* Fe7 Zn1 in R-3m, no. 166, closely spaced impurity pair: PBEsol density of states N(E) averaged over approximately EF ± 0.4 eV 0.981 states/eV per atom, spin polarization P close to the Fermi level 11.98 %, net spin magnetisation per cell 29.09 μB, maximum local spin moment 2.113 μB, pair interaction energy E_int (negative values indicate attraction) -0.189 eV